First-principles data

Calculations on Sn4SiGe3 (Cm) (+1% uniaxial strain along [001], other dimensions held) with r2SCAN meta-GGA yield an energy relative to the unstrained cell of 0.980 meV/atom and a uniaxial stress, positive in tension of 1.091 GPa.

Calculations on BaZnO2 (No. 63) with HSE06 hybrid DFT yield a calculated band gap of 3.88 eV.